Computed values

WC run on tetragonal CaFeNiAs2 (I-4m2, No. 119) (remark: not the ground state) finished: density of states within about 0.2 eV of the Fermi level = 0.647 states/eV per atom, spin polarisation near the Fermi level = -15.33 %, largest spin moment on one atom = 1.990 μB